Simulation summary

tetragonal Mg$_{3}$In$_{2}$Bi (P4/mmm) by r²SCAN => shortest Mg–In distance 3.14 Å, shortest Mg–Bi distance 3.33 Å
tetragonal La$_{2}$NiPd$_{3}$As$_{4}$ (P-4m2) by r²SCAN => shortest Pd–As distance 2.50 Å, shortest Ni–As distance 2.52 Å, shortest La–Ni distance 3.27 Å
monoclinic Ag$_{3}$NbBr$_{2}$Cl$_{6}$ (C2/m) by r²SCAN+rVV10 => shortest Nb–Cl distance 2.36 Å, shortest Ag–Br distance 2.60 Å, shortest Ag–Cl distance 2.77 Å
α-Na$_{2}$PtO$_{3}$ (C2/c) by r²SCAN => shortest Pt–O distance 2.06 Å, shortest Na–O distance 2.24 Å
rhombohedral Zr$_{2}$Fe$_{3}$Al (R-3m) by r²SCAN => shortest Fe–Fe distance 2.52 Å, shortest Fe–Al distance 2.55 Å, shortest Zr–Fe distance 2.95 Å
TaPd6Al (P4/mmm) by r²SCAN => shortest Pd–Pd distance 2.75 Å, shortest Ta–Pd distance 2.75 Å, shortest Pd–Al distance 2.76 Å
triclinic Li$_{2}$CaNpCl$_{8}$ (P-1) by r²SCAN+rVV10 => shortest Li–Cl distance 2.32 Å, shortest Np–Cl distance 2.57 Å, shortest Ca–Cl distance 2.67 Å
Na4MgTeO6 (C2) by r²SCAN => shortest Te–O distance 1.95 Å, shortest Mg–O distance 2.13 Å, shortest Na–O distance 2.27 Å
orthorhombic K$_{5}$NaO$_{2}$Cl$_{2}$ (Amm2) by r²SCAN+rVV10 => shortest Na–O distance 2.20 Å, shortest K–O distance 2.57 Å, shortest K–Cl distance 3.20 Å, shortest Na–Cl distance 3.25 Å
monoclinic Na$_{3}$PrAc$_{2}$Te$_{6}$ (C2/m) by r²SCAN+rVV10 => shortest Pr–Te distance 3.22 Å, shortest Na–Te distance 3.24 Å, shortest Ac–Te distance 3.30 Å
tetragonal Ba$_{2}$Zn$_{4}$In$_{3}$Ga (P-4m2) by r²SCAN => shortest Zn–Ga distance 2.75 Å, shortest Zn–In distance 2.75 Å, shortest Ba–Zn distance 3.56 Å
orthorhombic BiCd$_{2}$O$_{2}$(AsO$_{4}$) (Cmc2$_{1}$) by r²SCAN => shortest As–O distance 1.69 Å, shortest Bi–O distance 2.20 Å, shortest Cd–O distance 2.23 Å
tetragonal ZnCrAsO$_{6}$ (P4$_{2}$nm) by r²SCAN+U => shortest As–O distance 1.79 Å, shortest Cr–O distance 1.83 Å, shortest Zn–O distance 1.98 Å
monoclinic Rb$_{2}$CaCu$_{2}$Cl$_{6}$ (C2/m) by r²SCAN+rVV10 => shortest Cu–Cl distance 2.22 Å, shortest Ca–Cl distance 2.70 Å, shortest Rb–Cl distance 3.28 Å
orthorhombic Na$_{2}$AlCrF$_{8}$ (Cmmm) by r²SCAN+U => shortest Al–F distance 1.74 Å, shortest Cr–F distance 1.86 Å, shortest Na–F distance 2.18 Å
monoclinic Pt$_{3}$SnBi$_{5}$ (P2/m) by r²SCAN+rVV10 => shortest Pt–Sn distance 2.66 Å, shortest Pt–Bi distance 2.73 Å
rhombohedral Na$_{4}$Y$_{3}$ScS$_{8}$ (R-3m) by r²SCAN => shortest Sc–S distance 2.64 Å, shortest Y–S distance 2.73 Å, shortest Na–S distance 2.88 Å
cubic MgHg$_{3}$S$_{4}$ (P-43m) by r²SCAN+rVV10 => shortest Mg–S distance 2.45 Å, shortest Hg–S distance 2.55 Å
triclinic Cu$_{2}$MnAsO$_{6}$ (P1) by r²SCAN+U => shortest As–O distance 1.79 Å, shortest Cu–O distance 1.93 Å, shortest Mn–O distance 2.00 Å
orthorhombic CaMgGa$_{2}$ (Pnma) by r²SCAN => shortest Ga–Ga distance 2.49 Å, shortest Mg–Ga distance 2.71 Å, shortest Ca–Ga distance 3.21 Å
monoclinic La$_{3}$Pd$_{4}$Al$_{2}$ (C2/m) by r²SCAN => shortest Pd–Al distance 2.58 Å, shortest La–Pd distance 2.95 Å
Fe7C3 (Pnma) by r²SCAN => shortest Fe–C distance 1.93 Å
trigonal Hf$_{3}$TiCr$_{8}$ (P3m1) by r²SCAN => shortest Cr–Cr distance 2.46 Å, shortest Hf–Cr distance 2.83 Å, shortest Ti–Cr distance 2.84 Å
monoclinic Tl$_{2}$Co$_{3}$Cl$_{8}$ (C2/m) by r²SCAN+U+rVV10 => shortest Co–Cl distance 2.41 Å, shortest Tl–Cl distance 3.05 Å